DFT results

| crystal | case | theory | remark | ⁷¹Ga C_Q [MHz] |
|---|---|---|---|---|
| underdense amorphous InGaZnO4 of density 5.53 g/cm³ | Ga atom (bonded to 4 O; 3.98 Å from the defect) at an O vacancy holding one H (charge +1; as H on metal; the missing O was bonded to 1 In, 1 Ga and 1 Zn; nearest metals Zn at 1.9 Å, In at 2.1 Å, Ga at 2.7 Å, Zn at 3.4 Å and Zn at 3.4 Å) | HSE06 on r2SCAN geometries | such values missed their lab check; a learned potential made the glass; includes a lasting rearrangement of the glass | 17.8 |